Simulation summary

compound; symmetry; experiment; functional; bulk modulus [GPa]
TaFe3Sr3Si2O14; P321, no. 150; -; r²SCAN; 98
WLu6O12; R-3, no. 148; -; r2SCAN+rVV10; 170
Mg2GaSbN4; Pc; -; r2SCAN+rVV10; 145
In4Pt4La3; Immm, no. 71; -; r²SCAN; 99
Sn8Zn3Cd4NiSb16; I-4, no. 82; -; r2SCAN+rVV10; 48
Ga4Cr; Im-3m, no. 229; -; r²SCAN; 101
Os7Co; P-6m2, no. 187; -; r²SCAN; 390
ScNb3(PO4)6; R3; -; r2SCAN+rVV10; 56
C15 CaIr2; Fd-3m; -; r²SCAN; 180
GaAl2Te3; C2/m; -; r²SCAN; 15
Hf2AsTe2; R-3m, no. 166; -; r2SCAN+D4; 38
NiCoSi4; P4/mmm, no. 123; -; r²SCAN; 189
U2Ir; C2/m; -; r²SCAN; 157
Ga2LaCa; Amm2, no. 38; -; r²SCAN; 47
Pd2NaSe3; P-3m1, no. 164; -; r2SCAN+rVV10; 36
RuLa4; I4_1/amd, no. 141; -; PBEsol; 34
TiHfN; Imma, no. 74; -; r²SCAN; 192
SnZnK2Se4; I-42m, no. 121; -; r²SCAN; 25
Mo2YCsO8; P2/c, no. 13; -; r²SCAN; 39
Ba2CaB2O6; C2/m, no. 12; -; r²SCAN; 86
ordered Sc0.125Al0.875N; Cm, no. 8; -; r²SCAN; 199
GaKCs2F6; Fm-3m, no. 225; -; r2SCAN+rVV10; 45
WLuO4; P2/c, no. 13; -; r²SCAN; 176
IrRu; P-6m2, no. 187; -; r²SCAN; 361
SnPd5Mg2; Pbam, no. 55; -; r²SCAN; 136
Ga2BaSe4; Cccm, no. 66; -; r2SCAN+rVV10; 32
WPb2O5; C2/m, no. 12; -; r2SCAN+U; 35
tetragonal Ta5Si3; -; -; r²SCAN; 225
MnB2O4; P2_1/c, no. 14; -; r2SCAN+U; 176
Cu2La5; C2/c, no. 15; -; r²SCAN; 31
Zn2HgTe3; Imm2, no. 44; -; r2SCAN+rVV10; 49
CdSiP2; I-42d, no. 122; bulk modulus = 97 GPa (chalcopyrite); r²SCAN; 83